DFT results

Within DFT (PBEsol), Li₃GaN₂ (I4₁/amd) is found to have a density of 2.904 g/cm³, a mean distance to the nearest neighbour of 1.905 Å, a lattice constant a of 7.162 Å, a lattice constant c of 10.57 Å and a mean distance from the Ga site to its 2 nearest neighbours of 1.751 Å. Measurements on Li3GaN2 (Ia-3) find a density of 3.35 g/cm³ (powder).
Within MS2, LaFeO₃ (R-3c) (FM spin arrangement) is found to have a magnetic moment of 0.20 μB per atom. Experimentally, LaFeO3 (orthorhombic perovskite, Pnma) has a saturation moment per atom of 0.0088 μB (single crystal, in a saturating field, weak ferromagnetic moment of canted antiferromagnet, bulk).
CaGa₂S₄ (Cccm) (under uniaxial strain of +1.5% in the [100] direction) was studied in DFT (PBEsol), where its energy relative to the unstrained cell equals 1.735 meV/atom and its uniaxial stress, positive in tension equals 1.844 GPa.
Within DFT (PBE), a 2D sheet of Al₂NCl is found to have an electron effective mass of 0.70 electron masses.
CsCoB₃F₁₂ (Cm) was studied in r2SCAN meta-GGA, where its largest spin moment on one atom equals 2.800 μB.
Cs2AgV3F12 (R-3m) was studied in PBE+U, where its volume equals 17.7 Å³ per atom.
Within DFT (PBE), chalcopyrite CuAlS2 (I-42d) (-1% uniaxial strain along [001]) is found to have an energy relative to the unstrained cell of 0.373 meV/atom and a uniaxial stress, positive in tension of -0.591 GPa.
SnBr₄ (P-43m) was studied in rev-vdW-DF2, where its theoretical band gap equals 1.59 eV.
Within PBE+U, Pb2Mn2Si2O9 (C2221) is found to have a lattice constant a of 7.440 Å, a lattice constant b of 10.32 Å and a lattice constant c of 11.31 Å.
A 2D sheet of CdBi₂Se₄ (lattice fixed to that of PbBi₂Se₄) was studied in revPBE+D3, where its electron affinity equals 5.15 eV.
Within revTPSS, ZrTiSi2 (Pmc21) (remark: doubtful: it includes the strain energy of another functional's geometry) is found to have a formation energy of -0.95 eV per atom.
Within DFT (PBE), Hf2ZrO6 (I4/mmm) (at 12 GPa) is found to have a theoretical band gap of 3.79 eV.